First-principles data

rev-vdW-DF2 predicts that the step in which adsorbed CH₂CHC(O)CHCCHC and adsorbed O react to give adsorbed CHCHC(O)CHCCHC and adsorbed OH on Ru(0001) has a dTS(C-H), breaking bond of 1.52 Å, a transition-state H–O distance for the bond being formed of 1.30 Å, a TS imaginary mode frequency with a frozen slab (absolute value) of 1597 cm-1, a net Bader charge on the adsorbate in the activated complex of -2.26 e and a zero-point vibrational energy correction to the forward reaction barrier of -0.16 eV.